Computed values

the reactant complex of the gas-phase protolysis Ru(OH)2F3 + H2O → Ru(OH)3F2 + HF (doublet) was studied in ωB97M-V//ωB97X-D3(BJ) (remark: not checked against measurements), where its enthalpy relative to the separated reactants at 298 K equals -50.6 kJ mol⁻¹. Within PBE0-D3(BJ)//ωB97X-D3(BJ), the reactant complex of the gas-phase protolysis TaCl5 + PH3 → Ta(PH2)Cl4 + HCl (singlet) (remark: not checked against measurements) is found to have an enthalpy relative to the separated reactants at 298 K of -67.2 kJ mol⁻¹. Within ωB97M-V//ωB97X-D3(BJ), the reactant complex of the gas-phase oxidative addition NbHCp2 + SiH2Cl2 → NbH(SiH2Cl)Cp2Cl (triplet) (remark: not checked against measurements) is found to have an enthalpy relative to the separated reactants at 298 K of -20.9 kJ mol⁻¹. the product complex of the gas-phase ligand exchange InHF2 + BH3 → InH2F + BH2F (singlet) was studied in r²SCAN-D4//ωB97X-D3(BJ) (remark: not checked against measurements), where its enthalpy relative to the separated reactants at 298 K equals -208.0 kJ mol⁻¹. Within PBE0-D3(BJ)//ωB97X-D3(BJ), the reactant complex of the gas-phase reaction MoOCl4 + Si(OH)3(Si(OH)3) → MoO(Si(OH)3)Cl3 + SiCl(OH)3 (singlet; second reactant: a molecular model of an oxygen vacancy, which is an Si-Si bond; surface modeled: silica) (remark: not checked against measurements) is found to have an enthalpy relative to the separated reactants at 298 K of -68.5 kJ mol⁻¹. Within r²SCAN-D4//ωB97X-D3(BJ), the reactant complex (RC) of the oxidative addition Rh(CH2CHCH2)(CO)2(g) + PH3(g) → RhH(CH2CHCH2)(PH2)(CO)2(g) (2S+1 = 1) (remark: not checked against measurements) is found to have an enthalpy relative to the separated reactants at 298 K of -48.7 kJ mol⁻¹. the reactant complex of the gas-phase protolysis MoOCl3 + (CH3)2NNH2 → MoO(CH3N(CH3)NH)Cl2 + HCl (doublet) was studied in PW6B95-D3(BJ)//ωB97X-D3(BJ) (remark: not checked against measurements), where its enthalpy relative to the separated reactants at 298 K equals -129.8 kJ mol⁻¹. Within PW6B95-D3(BJ)//ωB97X-D3(BJ), the reactant complex (RC) of the oxidative addition RhH(PF3)3(g) + NH3(g) → RhH2(NH2)(PF3)3(g) (2S+1 = 1) (remark: not checked against measurements) is found to have an enthalpy relative to the separated reactants at 298 K of -79.1 kJ mol⁻¹.